hexagonal Al5W (P6_322, #182), C_W-derived rearranged defect by r²SCAN + defect scattering theory (remark: not checked against measurements; only the initial slope, as a whole at.% may add far less; a host atom left its site as it relaxed) -> direction-averaged residual resistivity per atomic percent in the dilute limit 88.4 μΩ cm per at.%, dilute-limit defect resistivity per at.% for current along a 79.1 μΩ cm per at.%, c-axis residual resistivity per atomic percent in the dilute limit 107 μΩ cm per at.%
tetragonal CuAl2 (I4/mcm, #140), Cl at a vacancy of Al near Al on Cu's site by LAK + defect scattering theory (remark: not checked against measurements) -> direction-averaged residual resistivity per atomic percent in the dilute limit 15.4 μΩ cm per at.%
orthorhombic TiSi (Pnma, #62), missing Ti atom adjacent to a C interstitial defect, in a hole beside the vacant site by PBEsol + defect scattering theory (remark: not checked against measurements; only the initial slope, as a whole at.% may add far less) -> direction-averaged residual resistivity per atomic percent in the dilute limit 97.0 μΩ cm per at.%